The reaction GeCl4(g) → GeCl3* + Cl* (dissociative adsorption) at neighbouring atoms of two dimers in one row (bare Si and bare Si) on Si(001)-(2×1) with all other surface sites capped by H (slab model with a 2.36 nm² lateral cell) was studied in r2SCAN+rVV10, where its new Ge-Si bond length in the product equals 2.39 Å and its new Cl-Si bond length in the product equals 2.08 Å.